Simulation summary

| crystal | space group | system | method | remark | result |
|---|---|---|---|---|---|
| orthorhombic Sn2Mn2Y | Fmmm, #69 | - | DFT (PBEsol) | - | V/N 20 Å³ per atom |
| cubic Zn2AgLi | Fm-3m, #225 | - | revTPSS | - | near-Fermi-level density of states (DOS, window half-width ≈ 0.2 eV) 0.251 states/eV per atom; average electron speed at the Fermi level 12.65 10⁵ m/s |
| orthorhombic AgNCO | Cmcm, #63 | +2% biaxial strain in the (100) plane, other dimensions held | r²SCAN+D3(BJ) | - | average nearest-neighbour interatomic distance 1.433 angstrom; d_min(O–first shell) 1.226 angstrom; maximum first-shell bond length around oxygen 1.226 angstrom |
| monoclinic AuAg2Pd6Mg3 | C2/m, #12 | - | EAM (force field) | doubtful: it relaxed to a cell whose proportions differ from the given one's by over 8% | minimum optical phonon frequency ω_min at the Γ point (imaginary modes negative) 54.57 cm^-1 |
| tetragonal Al4PAsSb2 | P-4m2, #115 | - | PET-OMat-S (machine-learned potential) | - | V/N 26 Å³ per atom |
| tetragonal Pd6NbMg | P4/mmm, #123 | - | HSE06 hybrid DFT | - | minimum optical phonon frequency ω_min at the Γ point (imaginary modes negative) 103.0 cm^-1 |
| rhombohedral Ag2MgSr | R-3m, #166 | - | HSE06 hybrid DFT | - | calculated band-gap energy 0.0 eV |
| monoclinic NiMnTe4 | P2/m, #10 | - | r²SCAN+rVV10 | - | near-Fermi-level density of states (DOS, window half-width ≈ 0.4 eV) 0.469 states/eV per atom; spin polarisation near the Fermi level 27.01 %; highest phonon frequency at q = 0 for the cell used in the calculation 230.4 cm^-1; largest atomic spin magnetic moment 3.719 μB |
| Cd3Zn2Se2Te3 | R3m | +0.75% biaxial strain in the (0001) plane | HSE06 hybrid DFT | without LO-TO splitting | highest phonon wavenumber at q = 0 (without LO–TO splitting) 216 cm^-1 |
| HfPt3S8 | P-3m1 | - | HSE06 hybrid DFT | - | calculated band-gap energy 1.0 eV |
| cubic FeRuTiGe | F-43m, #216 | - | HISS | - | calculated minimum direct band gap 2.079 eV; hole effective mass (harmonic mean over directions) 0.324 m_0 |
| tetragonal TiLaO | P4/nmm, #129 | - | MACE-MPA-0 (machine-learned potential) | - | V/N 18 Å³ per atom |